DFT results

Calculations on an O atom (bonded to 1 In, 1 Ga and 2 Zn; 2.68 Å from the defect) at an O vacancy (charge +2; the missing O was bonded to 1 In, 2 Ga and 1 Zn; nearest metals Ga at 1.9 Å, Ga at 2.0 Å, Zn at 2.1 Å, In at 2.5 Å and Zn at 3.7 Å) in InGaZnO4 (amorphous, low density, 5.24 g/cm³) with LAK on r²SCAN geometries (remark: such values missed their lab check; a learned potential made the glass; includes a lasting rearrangement of the glass) yield a C_Q (e²qQ/h) of ¹⁷O of -2.34 MHz.